[DFT-PBEsol] Li3N (space group Pm-3m), +1.5% uniaxial strain along [001]: E_strained − E_unstrained = 0.847 meV atom⁻¹, stress along the uniaxial loading direction (positive for tension) = 1.597 GPa
[DFT (LDA)] PbTe (space group P63/mmc), +0.8% uniaxial strain along [11-20]: E_strained − E_unstrained = 0.103 meV atom⁻¹, stress along the uniaxial loading direction (positive for tension) = 0.173 GPa
[rev-vdW-DF2] AlBN2 (space group Pm), +2% uniaxial strain along [100]: E_strained − E_unstrained = 2.286 meV atom⁻¹, stress along the uniaxial loading direction (positive for tension) = 4.103 GPa
[PET-MAD-S 1.6 (machine-learned potential)] zinc-blende SiGe (space group F-43m), -1.2% biaxial strain in the (110) plane: E_strained − E_unstrained = 3.342 meV atom⁻¹, ⟨σ∥⟩ (tension positive) = -2.072 GPa
[PET-OMat-S (machine-learned potential)] Th2N2Se (space group P-3m1), -1% uniaxial strain along [1-100]: E_strained − E_unstrained = 0.864 meV atom⁻¹, stress along the uniaxial loading direction (positive for tension) = -1.346 GPa
[DFT-PBEsol] Cd2ZnTe3 (cadmium zinc telluride) (space group P3m1, #156), ε_biax = +0.5% in the (0001) plane: E_strained − E_unstrained = 0.383 meV atom⁻¹, ⟨σ∥⟩ (tension positive) = 0.381 GPa
[MACE-MPA-0 (machine-learned potential)] Ag2CdPbS2Se2 (space group Fmm2, #42), applied [100]–[010] shear of +1.2%: E_strained − E_unstrained = 0.046 meV atom⁻¹, shear stress τ = 0.044 GPa
[DFT-PBEsol] MgHg2Zn3Te6 (magnesium mercury zinc telluride) (space group P3m1, #156), -3.6% [0001] uniaxial strain: E_strained − E_unstrained = 8.624 meV atom⁻¹, stress along the uniaxial loading direction (positive for tension) = -2.435 GPa
[EAM (force field)] W5Ag (space group Cmmm), +1% biaxial strain in the (001) plane: E_strained − E_unstrained = 4.477 meV atom⁻¹, ⟨σ∥⟩ (tension positive) = 4.285 GPa
[DFT (r2SCAN)] alpha-stannous sulfide (space group Pnma, #62), ε_biax = -1.5% in the (001) plane: E_strained − E_unstrained = 1.432 meV atom⁻¹, ⟨σ∥⟩ (tension positive) = -0.610 GPa
[DFT (r2SCAN)] lanthanum indium oxide (space group P6_3/mmc, #194), -3% [11-20] uniaxial strain: E_strained − E_unstrained = 6.172 meV atom⁻¹, stress along the uniaxial loading direction (positive for tension) = -4.187 GPa
[Hartree-Fock] γ-trigermanium tetranitride (space group Fd-3m, #227), uniaxially strained by +2% along [001], zero transverse strain: E_strained − E_unstrained = 5.818 meV atom⁻¹, stress along the uniaxial loading direction (positive for tension) = 9.481 GPa